Simulation summary

According to one-shot HSE06 on r2SCAN+rVV10 orbitals and geometries, an isolated slab with 8 metal-atom layers built from bulk P42/nmc HfO2 in the (112) orientation (planes indexed in a 3.6 Å × 3.6 Å × 5.2 Å cell, 3 O → 2 N exchanges at a coverage of 1 per 36 Å² cell on each face) (remark: not checked against measurements; the film left that phase as it relaxed, and what it became depends on the search) has an excess energy per surface area (mean of both faces, relative to the crystal and free NH3 and H2O at 0 K) of 3.052 J/m², an energy relative to the bulk monoclinic (P21/c) phase and free NH3 and H2O at 0 K of 1021.4 meV per cation and an energy change from the bare film (per 3 O replaced by 2 N, taking up NH3 and giving off H2O, negative if favorable) of 3.085 eV.